- LaZnSi3 (I-4m2): r2SCAN c-axis resistivity–mean free path product 16.50 10⁻¹⁶ Ω m²
- Ca2Cu3Sn (R-3m): r2SCAN c-axis resistivity–mean free path product 11.05 10⁻¹⁶ Ω m²
- SrMg₅ (P6/mmm, #191), on the lattice of SrIn5: r2SCAN c-axis resistivity–mean free path product 13.14 10⁻¹⁶ Ω m²
- Ta₂Ru (P3̄m1, #164): r2SCAN c-axis resistivity–mean free path product 13.14 10⁻¹⁶ Ω m², relative total energy (I4/mmm phase taken as zero) -1.93 meV per atom
- TaNb₂Pt₃ (P4/mmm, #123): r2SCAN c-axis resistivity–mean free path product 9.678 10⁻¹⁶ Ω m²
- LaNiZnGe₂ (I4̄m2, #119), on the lattice of LaPdZnGe2: r2SCAN c-axis resistivity–mean free path product 23.85 10⁻¹⁶ Ω m²
- BaAu3Ge (I4mm): r2SCAN c-axis resistivity–mean free path product 20.66 10⁻¹⁶ Ω m²
- NbW₅ (P3̄m1, #164): r2SCAN c-axis resistivity–mean free path product 9.383 10⁻¹⁶ Ω m²
- AlB2-type ScB2 (P6/mmm): r2SCAN c-axis resistivity–mean free path product 12.12 10⁻¹⁶ Ω m²
- Cd5Zn (P-6m2), on the lattice of Mg5Zn: r2SCAN c-axis resistivity–mean free path product 8.261 10⁻¹⁶ Ω m²
- Hf₂Ta₃Rh (R3̄m, #166): r2SCAN c-axis resistivity–mean free path product 16.41 10⁻¹⁶ Ω m²
- YGaSi2 (P4/mmm), on the lattice of YGaAl2: PBEsol c-axis resistivity–mean free path product 11.69 10⁻¹⁶ Ω m²
- Cu₄Si (I4̄2m, #121): SOGGA c-axis resistivity–mean free path product 21.08 10⁻¹⁶ Ω m²
- LaCuAl₃ (I4mm, #107): SOGGA c-axis resistivity–mean free path product 23.73 10⁻¹⁶ Ω m²
- Mg₂MoPt₃ (P4/mmm, #123): r2SCAN c-axis resistivity–mean free path product 16.83 10⁻¹⁶ Ω m²
- Lu₂Mg (P6₃/mmc, #194), on the lattice of Lu2In: r2SCAN c-axis resistivity–mean free path product 22.62 10⁻¹⁶ Ω m²
- MgZr₂Rh₃ (P4/mmm, #123): r2SCAN c-axis resistivity–mean free path product 34.36 10⁻¹⁶ Ω m²
- HfTaGa (P4/nmm, #129): PBEsol c-axis resistivity–mean free path product 18.92 10⁻¹⁶ Ω m²
- BaAu₂Cu₃ (P6/mmm, #191): r2SCAN c-axis resistivity–mean free path product 8.062 10⁻¹⁶ Ω m²
- SrPtGa₂Si (I4mm, #107), on the lattice of SrPtAl2Si: PBEsol c-axis resistivity–mean free path product 14.84 10⁻¹⁶ Ω m²
- Zn₂YSnN (P4/mmm, #123), on the lattice of Mg2YSnN: PBEsol c-axis resistivity–mean free path product 45.56 10⁻¹⁶ Ω m²
- Mg₅Y (P4/mmm, #123): PBEsol c-axis resistivity–mean free path product 19.03 10⁻¹⁶ Ω m²
- SrCu₂In₂ (I4/mmm, #139): PBEsol c-axis resistivity–mean free path product 15.34 10⁻¹⁶ Ω m²
- CaLuRh₂ (P4/mmm, #123): PBEsol c-axis resistivity–mean free path product 14.21 10⁻¹⁶ Ω m², VRH Poisson's ratio 0.303, aggregate compressional wave velocity V_P 4.091 km s⁻¹, transverse sound velocity v_t of the polycrystalline aggregate 2.175 km s⁻¹, Debye temperature from elastic constants 272.9 K